1. Ba1 Mn2 O14 Si4 Sr2 (C2, monoclinic), V_Mn (q = 0) defect (10-fold site), supercell size: 46 atoms: mBEEF net spin magnetic moment per cell 9.002 μB, maximum local spin moment 2.811 μB
2. Na2FeBr4 (sodium iron bromide) (Cmmm, orthorhombic), Cl_Br defect (5-fold site), 6.25% Cl doping: M06-SX net spin magnetic moment per cell 16 μB, maximum local spin moment 3.699 μB
3. SrCuF4 (strontium copper fluoride) (I4/mcm, tetragonal), Cl_F defect, 1 in every 16 substituted: vdW-DF-C09 net spin magnetic moment per cell 4 μB, maximum local spin moment 0.691 μB
4. orthorhombic BeSiN2 (Pna21), In substituting for Si, 1 in 8: optB88-vdW net spin magnetic moment per cell 0.954 μB, maximum local spin moment 0.170 μB
5. Mn2CoAl intermetallic (F-43m, cubic), W_Co defect, 1 in every 8 substituted: DFT-r2SCAN (remark: doubtful) net spin magnetic moment per cell 61 μB, maximum local spin moment 3.660 μB
6. Al4 As7 In4 P1 (R3m, rhombohedral), V_In (q = 0) defect (site 1 of 4), supercell size: 48 atoms: DFT-r2SCAN (remark: doubtful) net spin magnetic moment per cell 0.989 μB
7. Ge1 Li2 Se4 Zn1 (Pc, monoclinic), Br_Se defect (site 3 of 4), 1 in every 16 substituted: DFT-PBEsol net spin magnetic moment per cell 1 μB, maximum local spin moment 0.212 μB
8. beta-BiNbO4, Be_Bi defect (6-fold site), 1 in every 4 substituted: TM (remark: doubtful) net spin magnetic moment per cell 0.999 μB, maximum local spin moment 0.168 μB
9. tetragonal PbTiO3 (P4mm), Re substituting for Pb, 1 in 8: DFT-PBEsol net spin magnetic moment per cell 3 μB, maximum local spin moment 1.289 μB
10. Ba2SrV2O8 (barium strontium vanadium oxide) (R-3m, rhombohedral), O_i (q = 0) defect, supercell size: 26 atoms: PBEsol+SOC net spin magnetic moment per cell 2 μB, maximum local spin moment 1.028 μB, largest absolute orbital contribution to an atom's magnetic moment 0.001 μB
11. gray Se, Mo_Se defect, 1.85% Mo doping: DFT-r2SCAN net spin magnetic moment per cell 2 μB, maximum local spin moment 1.543 μB
12. Mg3BN3 (P63/mmc), Nb substituting for Mg (3-fold site), 1 in 24: r²SCAN+rVV10 (remark: doubtful: the moment doesn't fit the electron count, so bands are partly filled on this k-mesh) net spin magnetic moment per cell 2 μB, maximum local spin moment 0.892 μB